We ran r²SCAN+U on La3Mo2O10 (P1, triclinic) and found that its shear modulus is 48 GPa and its Young's modulus is 124 GPa.
When MnGe2O6 (Pnnm, orthorhombic) is calculated with r2SCAN, the largest atomic moment is 2.47 μB, the magnetisation is 0.00 T and the lead of parallel spins over the best other order is -5 meV per magnetic atom.
When Ca2InPb (Fm-3m, cubic) is calculated with r2SCAN, the formation energy is -0.60 eV/atom.
We ran HSE06 on InGaF6 (R-3, rhombohedral) and found that its calculated band gap is 6.96 eV.